Within DFT-HSE06, aluminum arsenide in Pbam is found to have a calculated E_gap of 2.30 eV. As measured, AlAs (zincblende) has a band gap of 2.23 eV (indirect, X valley).
LiYSF2 in Amm2 was studied in DFT-r2SCAN, where its calculated E_gap equals 2.03 eV.
Within DFT-r2SCAN, AlAsO4 in P3121 is found to have a calculated E_gap of 5.03 eV.
Within DFT-HSE06, CuLuPbS3 in P21/m is found to have a calculated E_gap of 2.30 eV.
Within r²SCAN+U, ClF2Fe in Cc is found to have a calculated E_gap of 2.14 eV.
CsVI3 in P63/mmc was studied in DFT-HSE06, where its calculated E_gap equals 3.71 eV.
Within DD-r²SCANH with spin-orbit coupling, lutetium oxyiodide in P4/nmm is found to have a calculated E_gap of 5.02 eV.
Within DFT-HSE06, stannite Ag2SnTe4Zn is found to have a calculated E_gap of 0.42 eV.
ordered PdIn0.75Al0.25 in Pm-3m was studied in DFT-r2SCAN, where its calculated E_gap equals 0.00 eV.
BaHgO2 in P63/mmc was studied in an optimally tuned hybrid with spin-orbit coupling, where its calculated E_gap equals 4.69 eV.
Within DFT-r2SCAN, MgS2Zr in P63/mmc (non-spin-polarized) is found to have a calculated E_gap of 0.57 eV.
BiF6Lu in P-6 was studied in DFT-HSE06, where its calculated E_gap equals 6.82 eV.